Simulation summary

| Compound | Method | Remark | Result |
|---|---|---|---|
| P63mc CdS(0001)A on R-3m RbLaS2(0001) | r2SCAN+rVV10 | - | shortest distance across 2.72 Å; interface dipole 3.80 eV |
| In (001)/GaSe monolayer | r2SCAN+rVV10 | - | unrelaxed work of separation 0.315 J/m²; spacing 3.35 Å; work function of the contact 3.98 eV; change of vacuum level on adding the sheet 0.0456 eV |
| MoTeS on WSTe | r2SCAN+rVV10 | unreliable, as it has next to no gap | binding energy 18.9 meV/Å²; spacing 3.63 Å; interface dipole 0.552 eV |